Calculated properties

marcasite-type FeSe2 by RPBE => spin magnetic moment μS on the iron atom 0.00 Bohr magnetons